Calculated properties

Formula	System	Method	Remark	Distance from the emptied site to the nearest Zr (after relaxation) [Å]	Distance from the emptied site to the nearest O (after relaxation) [Å]	Distance from the emptied site to the nearest N (after relaxation) [Å]	Distance from the moved O to the nearest Ti (after relaxation) [Å]	Distance from the moved O to the nearest O (after relaxation) [Å]	Distance from the moved O to the nearest N (after relaxation) [Å]
zero-bias junction of FE ZrO2(001) (Pca2_1) with Ti-terminated TiN(111) on both sides	8 cation planes thick, rock-salt TiN strained to fit the film, abrupt single-domain model, polarization counted from cubic fluorite, polarized from bottom to top, with one O moved from the film's outermost layer into the electrode at the top interface, one per 80 Å², neutral cell	r2SCAN+rVV10	not checked against measurements; an electrode reconstructed; the defect may be spread over several sites	1.90	2.27	2.47	2.15	2.94	2.93